Calculated properties

r2SCAN+rVV10 gives a two-dimensional structure of Mn₂SSe₂ (two layers, turned 180°, Se over S) a vacuum work function of 5.71 eV.
r2SCAN+rVV10 gives a two-dimensional structure of CoSe (two layers, parallel, Se over a hollow) a vacuum work function of 4.51 eV.